Calculated properties

We ran r2SCAN on Mg3Pt3Al (Cmmm) and found that its ρ × λ (worst axis) is 21.7 ×10⁻¹⁶ Ω m².
When LiFeO2 (cubic, Fm-3m) is measured, the formation enthalpy is -769 kJ/mol (298 K). We ran r2SCAN+U on layered LiFeO2 (R-3m) and found that its ΔEf is -1.92 eV per atom.
When K2ZnSe2O6 (R-3m, No. 166) is calculated with HSE06, the calculated smallest direct gap is 6.00 eV and the calculated Eg^SOC is 5.95 eV.
We ran r2SCAN on NaY2AgS4 (sodium yttrium silver sulfide) (Imma, No. 74) and found that its energy above hull (E_hull) is 22 meV per atom, its cohesive energy is 4.83 eV per atom and its crystal density is 4.11 g/cm^3.
We ran r2SCAN on intermetallic Fe6Ni5Rh (Cmmm, No. 65) and found that its Fe 3d PDOS at EF (states/eV/Fe atom) is 0.74, its Ni 3d PDOS at EF (states/eV/Ni atom) is 0.44 and its Rh 4d PDOS at EF (states/eV/Rh atom) is 0.46.
We ran r2SCAN on intermetallic LaPd2Cu (Pnma, No. 62) and found that its reflectivity (450 nm) is 50 %, its reflectivity (550 nm) is 49 %, its reflectivity (633 nm) is 49 % and its reflectivity (650 nm) is 49 %.
We ran r2SCAN+U shifted to the HSE06 gap on Na2CoHfF8 (sodium cobalt hafnium fluoride) (Cmmm, No. 65) and found that its photon energy hν at the 1 per micron onset of direct absorption is 6.98 eV, its calculated absorption threshold measured from the band-gap energy is 1.94 eV, its photon energy hν at the 10 per micron onset of direct absorption is 7.23 eV, its 589 nm absorption coefficient due to k-conserving transitions is 0.00 per μm and its photovoltaic efficiency limit of a 0.5 μm film from direct optical transitions is 0.0 %.
When BeNa2Ge2O6 (Fdd2, No. 43) is calculated with r2SCAN + SOC, the hole-band spin splitting is 0.00 meV and the conduction band spin-splitting energy is 0.00 meV.
We ran r2SCAN on Nb6VAl (Cmmm) and found that its imaginary part of the dielectric constant due to interband transitions at 3 eV is 18 and its imaginary part of the dielectric constant due to interband transitions at 5 eV is 13.
We ran r2SCAN on intermetallic Ni3Rh2 (Immm, No. 71) and found that its volume scaling exponent of the magnetic moment is 0.95 and its bulk modulus under hydrostatic loading is 227 GPa.
We ran r2SCAN on intermetallic ScHf5Zn6 (Immm, No. 71) and found that its electron occupation of the 3d subshell per scandium atom is 2.2, its band center ε_3d − EF of occupied Sc states is -1.65 eV, its electron occupation of the 5d subshell per hafnium atom is 3.6, its band center ε_5d − EF of occupied Hf states is -1.87 eV, its electron occupation of the 3d subshell per zinc atom is 9.9 and its band center ε_3d − EF of occupied Zn states is -7.33 eV.
When Ca3MgBr8 (R-3m) is calculated with r2SCAN+rVV10, the NN Mg–Br separation is 2.71 angstrom and the NN Ca–Br separation is 2.86 angstrom.